Computed values

1. Si_Ni at the Σ7 (321)[-111] STGB in CsCl-type NiAl, solute coverage of 1.09 nm⁻²: r2SCAN (remark: not checked against measurements) segregation energy from the same sort of site in bulk NiAl (negative if bound) at the most stable site -1.33 eV